Cu₃Zn₂V₂O₁₀ in P-3m1
functional: r²SCAN
min(E_non-FM) − E_FM: -20 meV per magnetic atom

LiIrS₂ in P3m1
functional: r²SCAN+rVV10
heat of formation: -0.80 eV atom⁻¹

SrAgBi in P6₃/mmc
functional: r²SCAN
density ρ: 7.40 g cm⁻³
formation energy ΔE_cp relative to the most competing phases: -41 meV/atom
cohesive energy of the solid: 3.04 eV atom⁻¹
DOS(E_F): 0.01 per eV per atom

TlOF in Fddd
functional: r²SCAN
density ρ: 9.35 g cm⁻³
cohesive energy of the solid: 3.31 eV atom⁻¹
lab value: TlOF (cubic, I213): density 9.9 g/cm³